Simulation summary

## tetragonal Ta5GaB2 (space group I4/mcm, No. 140)
r2SCAN results
tantalum d-electron density of states at the Fermi level: 0.549 per eV per Ta atom